YRhAu₂ [I4̄m2, No. 119], neutral Y_Au (site 2 of 2), vs. pure elements, 32 atoms/cell / HSE06 hybrid DFT (remark: doubtful: it includes the strain energy of another functional's geometry) / E_f 0.31 eV